Simulation summary

Al3Cu2Ti (space group P4/mmm, No. 123) by r2SCAN meta-GGA → ρ(300 K) 16.7 μΩ cm